{"formula": "HfPd4Au4", "sg": "#139", "xc": "PET-MAD-S 1.6 (machine-learned potential)", "shear modulus (Hill average) [GPa]": 46.05, "Young's modulus (Hill average) [GPa]": 124.2, "elastic constant C11 [GPa]": 191.5, "elastic constant C12 [GPa]": 95.46, "elastic constant C13 [GPa]": 116.7, "elastic constant C33 [GPa]": 185.9}